Q: What does harmonic transition-state theory on RPBE//rev-vdW-DF2 give for the dissociation of adsorbed CH$_3$CH(CH$_3$)OH into adsorbed CH$_3$CH(CH$_2$)OH and H on N(CH$_3$)$_2$-precovered Mo(110) (4.5 N(CH$_3$)$_2$ per nm²) (1.12 nm² surface supercell) (remark: the layer rearranges into a higher form than its reference, and a lower one may exist; may be too fast, as any rise to the separated fragments isn't counted; the reactant is unbound in this method, so this means little)?
A: The log10 of the forward rate constant in s⁻¹ (200 °C) is -12.9, the log10 of the forward rate constant in s⁻¹ (300 °C) is -8.9 and the log10 of the forward rate constant in s⁻¹ (400 °C) is -6.0.

Task: estimate the harmonic transition-state theory on rev-vdW-DF2 result for the reaction Ir(cyclo[CCH2CH2CHCHCH2CH2CH])(MeCp)* → Ir(MeCp)* + cyclo[CCH2CH2CHCHCH2CH2CH]* on Ir(111) precovered with 3.7 N per nm² (1.61 nm² surface supercell) (remark: this method missed its lab check on clean surfaces' barriers; an adsorbate's ring lies on the surface, and has nearly left its metal; DFT didn't follow the whole path).
Answer: log10 of the forward rate constant in s⁻¹ (200 °C) -5.8, log10 of the forward rate constant in s⁻¹ (300 °C) -2.4 and log10 of the forward rate constant in s⁻¹ (400 °C) 0.0

Q: What does harmonic transition-state theory on rev-vdW-DF2 give for the reaction Ru(chd)(CO)3* → Ru(CO)3* + chd* on Ru(10-15) precovered with 11.8 H per nm² (1.69 nm² cell, chd: 1,3-cyclohexadiene) (remark: this method missed its lab check on clean surfaces' barriers; an adsorbed state may be short-lived; DFT didn't follow the whole path; may be too fast, as any rise to the separated fragments isn't counted)?
A: The log10 of the forward rate constant in s⁻¹ (200 °C) is 2.5, the log10 of the forward rate constant in s⁻¹ (300 °C) is 4.7 and the log10 of the forward rate constant in s⁻¹ (400 °C) is 6.3.